DFT-HSE06 predicts that an Y_i center in c-elemental silicon (charge +1, spin 1, about C3v symmetry, nucleus: Si with 4 Si at 2.35 to 2.36 Å, 5.97 Å from the atom with the most spin, mean of 6 alike) (remark: the ground state is unsure; the isotropic part lacks core polarization) has a Fermi-contact hyperfine coupling a for silicon-29 of -6.10 MHz and an A_dip(²⁹Si) (A∥ = A_iso + 2A_dip) of -0.29 MHz.